Computed values

According to ωB97M-V//ωB97X-D3(BJ), gaseous ScCl2 (name: scandium dichloride) has a Sc 4s contribution to the orbital occupied by the extra electron at the optimized anion geometry of 58 %, a Sc 3d contribution to the orbital occupied by the extra electron at the optimized anion geometry of 34 %, a residual weight of the relaxed anion's extra-electron orbital after projecting out the occupied free-atom shells of 9 % and an rms radius of the anion orbital holding the extra electron after geometry relaxation of 2.0 Å.
According to ωB97M-V//ωB97X-D3(BJ), gaseous ScCl (name: scandium monochloride) has a Sc 4s contribution to the orbital occupied by the extra electron at the optimized anion geometry of 79 %, a residual weight of the relaxed anion's extra-electron orbital after projecting out the occupied free-atom shells of 15 % and an rms radius of the anion orbital holding the extra electron after geometry relaxation of 2.6 Å.
At the ωB97M-V//ωB97X-D3(BJ) level, gaseous ScF2 (name: scandium difluoride) shows a Sc 4s contribution to the orbital occupied by the extra electron at the optimized anion geometry of 68 %, a Sc 3d contribution to the orbital occupied by the extra electron at the optimized anion geometry of 15 %, a residual weight of the relaxed anion's extra-electron orbital after projecting out the occupied free-atom shells of 16 % and an rms radius of the anion orbital holding the extra electron after geometry relaxation of 2.4 Å.
According to ωB97M-V//ωB97X-D3(BJ), gaseous Sc(OMe)3 (name: trimethoxoscandium) has a Sc 4s contribution to the orbital occupied by the extra electron at the optimized anion geometry of 40 %, a Sc 3d contribution to the orbital occupied by the extra electron at the optimized anion geometry of 30 %, a residual weight of the relaxed anion's extra-electron orbital after projecting out the occupied free-atom shells of 28 % and an rms radius of the anion orbital holding the extra electron after geometry relaxation of 2.6 Å.
At the ωB97M-V//ωB97X-D3(BJ) level, gaseous ScCp2 (name: bis(cyclopentadienyl)scandium) (remark: a ground state's spin is unsure; more diffuse functions might bind the anion more; the ion is at best metastable) shows a Sc 4s contribution to the orbital occupied by the extra electron at the optimized anion geometry of 32 %, a Sc 3d contribution to the orbital occupied by the extra electron at the optimized anion geometry of 22 %, a C 2p contribution to the orbital occupied by the extra electron at the optimized anion geometry of 4 %, a residual weight of the relaxed anion's extra-electron orbital after projecting out the occupied free-atom shells of 40 % and an rms radius of the anion orbital holding the extra electron after geometry relaxation of 3.6 Å.